GGA-PBEsol predicts that Mg substituting for Mo in A15 Mo3Sn (Pm-3n) (1 in 24) has a ΔE_sub of 0.9 eV.
HSE06 hybrid DFT predicts that a Cu-on-Pt substitution (Cu_Pt) (site 1 of 4) in Pt8YLa3 (Cm, monoclinic) (1 of 24 replaced) has a ΔE_sub of 1.3 eV.
r2SCAN meta-GGA predicts that a neutral Na-on-Mg antisite in KNaMg2P2 (P4mm) (24-atom cell) has an average displacement of first-nearest-neighbor atoms away from the defect site of 0.124 Å and a greatest distance moved by any host atom of 0.135 Å.
r2SCAN meta-GGA predicts that a PdIrLa2(010) slab (Amm2, orthorhombic) (3.9 Å thick film) has a N(E) within ~0.2 eV of E_F of 0.781 states/eV per atom.